| Crystal | Symmetry | System | Theory | Result | lab value |
|---|---|---|---|---|---|
| (10$\bar{1}$0) ScNaTe$_{2}$ surface | No. 164 | - | r2SCAN+rVV10 | surface formation energy 0.6 J/m² | - |
| InSc$_{3}$Se$_{4}$ | No. 10 | - | r2SCAN+rVV10 | atomic volume 23 Å³ per atom | - |
| ScHfNSe2 | R-3m | no spin | r2SCAN+rVV10 | atomic volume 19 Å³ per atom | - |
| copper metasilicate (CuSiO$_{3}$) | No. 51 | - | r2SCAN+U+rVV10 | rigidity modulus 32 GPa; elastic modulus (E) 82 GPa | - |
| Zr$_{3}$ScB$_{8}$ | No. 191 | - | r2SCAN meta-GGA | volumetric mass density 5.49 g cm⁻³; decomposition energy (negative if stable) -3 meV atom⁻¹; cohesive energy per atom 6.92 eV per atom; N(E$_{F}$) 0.14 per eV per atom | - |
| tin thiohypodiphosphate (Sn$_{2}$P$_{2}$S$_{6}$) | No. 7 | - | r2SCAN meta-GGA | rigidity modulus 10 GPa; elastic modulus (E) 25 GPa | - |
| In$_{2}$Mg$_{2}$Te$_{5}$ | No. 194 | NM calculation | r2SCAN+rVV10 | volumetric mass density 5.23 g cm⁻³; cohesive energy per atom 3.07 eV per atom | - |
| GdSI | No. 59 | - | r2SCAN meta-GGA | r2SCAN saturation magnetization μ_0M_s 0.00 T | - |
| AlBe$_{2}$LiO$_{4}$ | No. 160 | - | HSE06 hybrid DFT | calculated electronic band gap 9.0 eV | - |
| BaZn2P2 | I4/mmm | - | HSEsol | formation energy from the elements -0.8 eV per atom | - |
| FeLiSe$_{2}$ | No. 156 | - | r2SCANh | magnetic moment per atom 0.0 μ_B/atom | - |
| Pd$_{3}$Si | No. 82 | - | r2SCAN meta-GGA | formation energy from the elements -0.6 eV per atom | Pd3Si (Pnma): formation enthalpy = -253 kJ/mol (298 K) |